DFT results

Task: estimate the MACE-MPA-0 (machine-learned potential) result for Sn2Si3Ge5 (space group I-4m2) (+1.2% biaxial strain in the (001) plane).
Answer: mean atomic volume 24.6 A^3/atom

Task: estimate the PET-OMAD-S (machine-learned potential) result for Cd₂SbCl (space group R3̄m).
Answer: heat of formation -0.27 eV/atom

Q: What does GGA-PBEsol give for ScNiO₃ (space group P4mm) (at 3 GPa)?
A: The mean atomic volume is 10.2 A^3/atom.

Task: estimate the r2SCAN meta-GGA result for Ti4C3N (space group Pm-3m) (+3% uniaxial strain along [001]).
Answer: mean atomic volume 10.1 A^3/atom

Q: What does r2SCAN meta-GGA give for W₂GeSi₃ (space group P2/m)?
A: The a-axis lattice constant is 4.562 Å, the cell length b is 4.585 Å, the unit cell dimension c is 7.938 Å, the ρ is 10.49 g cm⁻³, the average nearest-neighbour interatomic distance is 2.587 Å and the conventional unit-cell parameter β is 90.32 degrees.

Q: What does MEAM (force field) give for CoFe (space group Cmmm) (uniaxially strained by +2.25% along [001])?
A: The strain energy is 4.006 meV per atom and the uniaxial tensile stress (negative in compression) is 5.044 GPa.

Q: What does GGA-PBEsol give for Sr2MnFeO6 (space group P4/mmm)?
A: The DOS near E_F (about ±0.2 eV) is 0.275 states/eV per atom, the spin polarization near E_F is 32.24 %, the G_Hill is 106.8 GPa, the VRH Young's modulus is 264.4 GPa, the second-order elastic constant C11 is 301.1 GPa and the second-order elastic constant C12 is 100.7 GPa.

Task: estimate the PBE+D3(BJ) result for AlB3N3P (space group Cm) (-1.5% uniaxial strain along [001], other dimensions held).
Answer: DOS near E_F (about ±0.4 eV) 0.098 states/eV per atom

Q: What does PET-OMat-S (machine-learned potential) give for SiGe (space group P6̄m2) (uniaxially strained by -0.8% along [112̄0])?
A: The strain energy is 0.636 meV per atom and the uniaxial tensile stress (negative in compression) is -1.105 GPa.

Task: estimate the GGA-PBEsol result for Si₄Ge₃Sn (space group Pm) (-2% equibiaxial strain in (001)).
Answer: strain energy 9.782 meV per atom and mean in-plane stress σ_∥ (positive = tensile) -3.461 GPa

Q: What does GGA-PBE give for Nb₄GeC₃ (space group P4̄3m)?
A: The DOS near E_F (about ±0.2 eV) is 0.466 states/eV per atom.

Q: What does GGA-PBEsol give for half-Heusler MgCuSb (space group F-43m) (+1.5% biaxial strain in the (001) plane, other dimensions held)?
A: The lowest optical-branch frequency at the BZ center (negative for an imaginary mode) is 154.9 cm-1.